DFT results

trigonal Ba2CaTe3 (space group P-3m1, trigonal) by r²SCAN+rVV10 -> mean Bader basin volume (Ba) 29.1 Å³, mean Bader basin volume (Ca) 15.6 Å³, mean Bader basin volume (Te) 53.8 Å³
MgRh6GeAs3 (space group P-6m2) by DFT (r2SCAN) -> mean interband ε2 from 800 to 2500 nm 33